Relaxed structures from a DFT study of atomic C adsorbed on Ir(111) precovered with 5.8 N per nm²

They can include metastable forms and reference structures, such as a clean host or a free molecule. Learned potentials proposed many of the starting structures, and made any amorphous part.

A slab (CIr96N6), relaxed in rev-vdW-DF2 with the first 64 atoms held:
103
Lattice="10.9144 0 0 -5.4572 9.4522 0 0 0 25" pbc="T T F"
Ir 1.364 0.788 6
Ir 4.093 0.788 6
Ir 6.822 0.788 6
Ir 9.55 0.788 6
Ir 0 3.151 6
Ir 2.729 3.151 6
Ir 5.457 3.151 6
Ir 8.186 3.151 6
Ir -1.364 5.514 6
Ir 1.364 5.514 6
Ir 4.093 5.514 6
Ir 6.822 5.514 6
Ir -2.729 7.877 6
Ir 0 7.877 6
Ir 2.729 7.877 6
Ir 5.457 7.877 6
Ir 0 0 8.228
Ir 2.729 0 8.228
Ir 5.457 0 8.228
Ir 8.186 0 8.228
Ir -1.364 2.363 8.228
Ir 1.364 2.363 8.228
Ir 4.093 2.363 8.228
Ir 6.822 2.363 8.228
Ir -2.729 4.726 8.228
Ir 0 4.726 8.228
Ir 2.729 4.726 8.228
Ir 5.457 4.726 8.228
Ir -4.093 7.089 8.228
Ir -1.364 7.089 8.228
Ir 1.364 7.089 8.228
Ir 4.093 7.089 8.228
Ir 0 1.575 10.456
Ir 2.729 1.575 10.456
Ir 5.457 1.575 10.456
Ir 8.186 1.575 10.456
Ir -1.364 3.938 10.456
Ir 1.364 3.938 10.456
Ir 4.093 3.938 10.456
Ir 6.822 3.938 10.456
Ir -2.729 6.301 10.456
Ir 0 6.301 10.456
Ir 2.729 6.301 10.456
Ir 5.457 6.301 10.456
Ir -4.093 8.665 10.456
Ir -1.364 8.665 10.456
Ir 1.364 8.665 10.456
Ir 4.093 8.665 10.456
Ir 1.364 0.788 12.684
Ir 4.093 0.788 12.684
Ir 6.822 0.788 12.684
Ir 9.55 0.788 12.684
Ir 0 3.151 12.684
Ir 2.729 3.151 12.684
Ir 5.457 3.151 12.684
Ir 8.186 3.151 12.684
Ir -1.364 5.514 12.684
Ir 1.364 5.514 12.684
Ir 4.093 5.514 12.684
Ir 6.822 5.514 12.684
Ir -2.729 7.877 12.684
Ir 0 7.877 12.684
Ir 2.729 7.877 12.684
Ir 5.457 7.877 12.684
Ir 5.454 4.72 14.84
Ir 0.003 0.01 14.858
Ir 2.727 0.01 14.917
Ir 8.201 0.002 14.904
Ir -1.359 2.362 14.864
Ir 1.367 2.363 14.884
Ir 4.099 2.359 14.868
Ir 6.814 2.366 14.902
Ir -2.717 4.727 14.906
Ir 0.003 4.726 14.935
Ir 2.74 4.713 14.921
Ir -4.083 7.086 14.908
Ir -1.355 7.09 14.851
Ir 1.359 7.088 14.851
Ir 4.092 7.078 14.902
Ir 0.003 9.437 14.908
Ir -1.386 3.953 17.135
Ir 6.861 3.955 17.142
Ir -2.739 6.291 17.137
Ir 2.757 6.284 17.139
Ir 5.473 6.313 17.141
Ir -4.084 8.637 17.137
Ir 4.103 8.616 17.136
Ir -1.379 8.69 17.133
Ir 5.504 1.508 17.171
Ir 2.755 1.55 17.224
Ir 8.12 1.574 17.156
Ir 1.396 3.952 17.154
Ir 4.121 3.951 17.247
Ir 0.036 6.263 17.241
Ir 1.422 8.708 17.156
Ir -0.004 1.57 17.283
N 9.382 2.448 18.341
N 5.585 4.789 18.334
C -1.447 7.144 18.275
N 1.486 7.148 18.327
N 5.455 9.271 18.347
N 4.209 2.295 18.362
N 1.411 2.498 18.387

A slab (CIr96N6), relaxed in rev-vdW-DF2 with the first 64 atoms held:
103
Lattice="10.9144 0 0 -5.4572 9.4522 0 0 0 25" pbc="T T F"
Ir 1.364 0.788 6
Ir 4.093 0.788 6
Ir 6.822 0.788 6
Ir 9.55 0.788 6
Ir 0 3.151 6
Ir 2.729 3.151 6
Ir 5.457 3.151 6
Ir 8.186 3.151 6
Ir -1.364 5.514 6
Ir 1.364 5.514 6
Ir 4.093 5.514 6
Ir 6.822 5.514 6
Ir -2.729 7.877 6
Ir 0 7.877 6
Ir 2.729 7.877 6
Ir 5.457 7.877 6
Ir 0 0 8.228
Ir 2.729 0 8.228
Ir 5.457 0 8.228
Ir 8.186 0 8.228
Ir -1.364 2.363 8.228
Ir 1.364 2.363 8.228
Ir 4.093 2.363 8.228
Ir 6.822 2.363 8.228
Ir -2.729 4.726 8.228
Ir 0 4.726 8.228
Ir 2.729 4.726 8.228
Ir 5.457 4.726 8.228
Ir -4.093 7.089 8.228
Ir -1.364 7.089 8.228
Ir 1.364 7.089 8.228
Ir 4.093 7.089 8.228
Ir 0 1.575 10.456
Ir 2.729 1.575 10.456
Ir 5.457 1.575 10.456
Ir 8.186 1.575 10.456
Ir -1.364 3.938 10.456
Ir 1.364 3.938 10.456
Ir 4.093 3.938 10.456
Ir 6.822 3.938 10.456
Ir -2.729 6.301 10.456
Ir 0 6.301 10.456
Ir 2.729 6.301 10.456
Ir 5.457 6.301 10.456
Ir -4.093 8.665 10.456
Ir -1.364 8.665 10.456
Ir 1.364 8.665 10.456
Ir 4.093 8.665 10.456
Ir 1.364 0.788 12.684
Ir 4.093 0.788 12.684
Ir 6.822 0.788 12.684
Ir 9.55 0.788 12.684
Ir 0 3.151 12.684
Ir 2.729 3.151 12.684
Ir 5.457 3.151 12.684
Ir 8.186 3.151 12.684
Ir -1.364 5.514 12.684
Ir 1.364 5.514 12.684
Ir 4.093 5.514 12.684
Ir 6.822 5.514 12.684
Ir -2.729 7.877 12.684
Ir 0 7.877 12.684
Ir 2.729 7.877 12.684
Ir 5.457 7.877 12.684
Ir 5.456 0.002 14.838
Ir 4.094 2.361 14.849
Ir 2.744 -0.001 14.906
Ir -1.363 2.362 14.85
Ir 1.37 2.354 14.881
Ir 6.821 2.359 14.943
Ir -0.01 4.711 14.888
Ir 2.734 4.72 14.911
Ir 5.463 4.745 14.93
Ir 8.182 4.726 14.862
Ir -1.369 7.081 14.913
Ir 1.363 7.087 14.907
Ir 4.094 7.083 14.865
Ir 6.822 7.085 14.866
Ir 2.727 9.45 14.894
Ir 5.459 9.439 14.906
Ir 0.066 1.527 17.148
Ir 8.217 1.516 17.142
Ir 4.136 3.927 17.141
Ir -1.339 8.623 17.136
Ir -4.036 8.718 17.148
Ir 1.378 8.694 17.135
Ir 4.076 8.668 17.132
Ir 2.681 1.577 17.162
Ir 5.502 1.598 17.236
Ir -1.347 3.912 17.201
Ir 1.365 3.921 17.174
Ir 6.818 3.94 17.152
Ir -2.662 6.315 17.215
Ir 0.011 6.274 17.193
Ir 5.436 6.289 17.239
Ir 2.718 6.292 17.303
N 9.579 2.228 18.315
N 4.004 2.405 18.328
N -4.056 7.196 18.328
N 0.004 9.35 18.33
N 8.116 4.654 18.355
C 1.281 5.422 18.378
N 4.071 7.221 18.386

A slab (CIr96N6), relaxed in rev-vdW-DF2 with the first 64 atoms held:
103
Lattice="10.9144 0 0 -5.4572 9.4522 0 0 0 25" pbc="T T F"
Ir 1.364 0.788 6
Ir 4.093 0.788 6
Ir 6.822 0.788 6
Ir 9.55 0.788 6
Ir 0 3.151 6
Ir 2.729 3.151 6
Ir 5.457 3.151 6
Ir 8.186 3.151 6
Ir -1.364 5.514 6
Ir 1.364 5.514 6
Ir 4.093 5.514 6
Ir 6.822 5.514 6
Ir -2.729 7.877 6
Ir 0 7.877 6
Ir 2.729 7.877 6
Ir 5.457 7.877 6
Ir 0 0 8.228
Ir 2.729 0 8.228
Ir 5.457 0 8.228
Ir 8.186 0 8.228
Ir -1.364 2.363 8.228
Ir 1.364 2.363 8.228
Ir 4.093 2.363 8.228
Ir 6.822 2.363 8.228
Ir -2.729 4.726 8.228
Ir 0 4.726 8.228
Ir 2.729 4.726 8.228
Ir 5.457 4.726 8.228
Ir -4.093 7.089 8.228
Ir -1.364 7.089 8.228
Ir 1.364 7.089 8.228
Ir 4.093 7.089 8.228
Ir 0 1.575 10.456
Ir 2.729 1.575 10.456
Ir 5.457 1.575 10.456
Ir 8.186 1.575 10.456
Ir -1.364 3.938 10.456
Ir 1.364 3.938 10.456
Ir 4.093 3.938 10.456
Ir 6.822 3.938 10.456
Ir -2.729 6.301 10.456
Ir 0 6.301 10.456
Ir 2.729 6.301 10.456
Ir 5.457 6.301 10.456
Ir -4.093 8.665 10.456
Ir -1.364 8.665 10.456
Ir 1.364 8.665 10.456
Ir 4.093 8.665 10.456
Ir 1.364 0.788 12.684
Ir 4.093 0.788 12.684
Ir 6.822 0.788 12.684
Ir 9.55 0.788 12.684
Ir 0 3.151 12.684
Ir 2.729 3.151 12.684
Ir 5.457 3.151 12.684
Ir 8.186 3.151 12.684
Ir -1.364 5.514 12.684
Ir 1.364 5.514 12.684
Ir 4.093 5.514 12.684
Ir 6.822 5.514 12.684
Ir -2.729 7.877 12.684
Ir 0 7.877 12.684
Ir 2.729 7.877 12.684
Ir 5.457 7.877 12.684
Ir -1.356 2.366 14.841
Ir 1.364 2.363 14.85
Ir -0.004 9.444 14.841
Ir 0.008 0.002 14.941
Ir 8.199 0.005 14.906
Ir 4.09 2.353 14.905
Ir 6.829 2.362 14.909
Ir -2.726 4.74 14.919
Ir 0 4.708 14.906
Ir 2.744 4.729 14.909
Ir 5.461 4.737 14.858
Ir -4.092 7.092 14.886
Ir -1.358 7.085 14.878
Ir 1.358 7.094 14.904
Ir 4.098 7.088 14.863
Ir -2.714 9.439 14.921
Ir 2.748 1.558 17.145
Ir 5.486 1.6 17.138
Ir 8.202 1.579 17.145
Ir -1.373 3.947 17.14
Ir 4.099 3.887 17.14
Ir 6.832 3.908 17.142
Ir 0.059 6.222 17.15
Ir 1.411 8.696 17.138
Ir 4.072 8.684 17.14
Ir 0.021 1.533 17.244
Ir 1.423 3.975 17.166
Ir -2.725 6.267 17.224
Ir 2.668 6.306 17.163
Ir -4.061 8.676 17.153
Ir 5.439 6.293 17.283
Ir -1.324 8.698 17.258
N 5.6 0.086 18.338
N 1.472 2.419 18.331
N 9.483 2.424 18.333
N 5.451 4.542 18.346
C -1.246 7.016 18.292
N -4.064 7.222 18.391
N 3.924 7.18 18.35

A slab (CIr96N6), relaxed in rev-vdW-DF2 with the first 64 atoms held:
103
Lattice="10.9144 0 0 -5.4572 9.4522 0 0 0 25" pbc="T T F"
Ir 1.364 0.788 6
Ir 4.093 0.788 6
Ir 6.822 0.788 6
Ir 9.55 0.788 6
Ir 0 3.151 6
Ir 2.729 3.151 6
Ir 5.457 3.151 6
Ir 8.186 3.151 6
Ir -1.364 5.514 6
Ir 1.364 5.514 6
Ir 4.093 5.514 6
Ir 6.822 5.514 6
Ir -2.729 7.877 6
Ir 0 7.877 6
Ir 2.729 7.877 6
Ir 5.457 7.877 6
Ir 0 0 8.228
Ir 2.729 0 8.228
Ir 5.457 0 8.228
Ir 8.186 0 8.228
Ir -1.364 2.363 8.228
Ir 1.364 2.363 8.228
Ir 4.093 2.363 8.228
Ir 6.822 2.363 8.228
Ir -2.729 4.726 8.228
Ir 0 4.726 8.228
Ir 2.729 4.726 8.228
Ir 5.457 4.726 8.228
Ir -4.093 7.089 8.228
Ir -1.364 7.089 8.228
Ir 1.364 7.089 8.228
Ir 4.093 7.089 8.228
Ir 0 1.575 10.456
Ir 2.729 1.575 10.456
Ir 5.457 1.575 10.456
Ir 8.186 1.575 10.456
Ir -1.364 3.938 10.456
Ir 1.364 3.938 10.456
Ir 4.093 3.938 10.456
Ir 6.822 3.938 10.456
Ir -2.729 6.301 10.456
Ir 0 6.301 10.456
Ir 2.729 6.301 10.456
Ir 5.457 6.301 10.456
Ir -4.093 8.665 10.456
Ir -1.364 8.665 10.456
Ir 1.364 8.665 10.456
Ir 4.093 8.665 10.456
Ir 1.364 0.788 12.684
Ir 4.093 0.788 12.684
Ir 6.822 0.788 12.684
Ir 9.55 0.788 12.684
Ir 0 3.151 12.684
Ir 2.729 3.151 12.684
Ir 5.457 3.151 12.684
Ir 8.186 3.151 12.684
Ir -1.364 5.514 12.684
Ir 1.364 5.514 12.684
Ir 4.093 5.514 12.684
Ir 6.822 5.514 12.684
Ir -2.729 7.877 12.684
Ir 0 7.877 12.684
Ir 2.729 7.877 12.684
Ir 5.457 7.877 12.684
Ir 1.366 2.353 14.842
Ir 1.368 7.092 14.836
Ir 0.003 0.002 14.856
Ir 2.723 0.01 14.903
Ir 5.461 0.001 14.866
Ir -1.356 2.361 14.934
Ir 4.111 2.363 14.927
Ir 6.827 2.364 14.896
Ir 0.004 4.716 14.903
Ir 2.732 4.72 14.908
Ir 5.463 4.72 14.852
Ir 8.182 4.718 14.866
Ir -1.35 7.094 14.898
Ir 4.094 7.095 14.903
Ir 6.823 7.078 14.907
Ir 2.719 9.446 14.931
Ir 8.22 1.542 17.144
Ir 2.76 1.593 17.141
Ir 1.386 3.935 17.142
Ir -1.317 3.961 17.145
Ir 4.095 3.952 17.149
Ir 0.021 6.257 17.137
Ir 2.75 6.279 17.137
Ir 5.432 6.319 17.142
Ir 4.093 8.64 17.144
Ir 5.424 1.537 17.231
Ir -2.671 6.363 17.155
Ir -4.065 8.6 17.163
Ir -1.434 8.645 17.153
Ir 1.384 8.637 17.242
Ir -0.014 1.583 17.252
Ir 6.846 3.969 17.28
C 6.924 2.251 18.316
N 1.467 2.408 18.334
N 1.375 6.949 18.332
N 5.468 9.336 18.324
N -2.553 4.849 18.352
N 5.316 4.837 18.368
N -0.125 9.357 18.365
